Computed values

Formula; Case; Theory; Remark; Result
amorphous SiO2 with 4.1 OH/nm²; "reaction O-H* + O-Si(nPr)(OMe)2* → (O)2Si(nPr)(OMe)* + MeOH (later ligand exchange; following O-H* + Si(nPr)(OMe)3 → O-Si(nPr)(OMe)2* + MeOH; the grafted Si is bonded to one O of the surface), A = 1.45 nm² per surface cell"; rev-vdW-DF2//r2SCAN+rVV10; "r2SCAN+rVV10 missed its lab check on barriers; one patch of a glass that a learned potential made; the saddle covers only part of the step"; "reaction barrier 1.20 eV; reverse reaction barrier relative to the adsorbed product state 0.83 eV"
Si(001)-(2×1):H with rebonded SB steps; reaction GeH2(g) + H* → GeH3* (insertion in a surface bond) at a surface Si atom that is rebonded to a step, A = 4.73 nm² per surface cell; ωB97M-V//r2SCAN+rVV10 with a CCSD(T) cluster correction; not checked against measurements; "ΔE‡ (from the adsorbed state) 0.35 eV; E_TS relative to separated reactants -0.52 eV; backward reaction barrier 1.58 eV"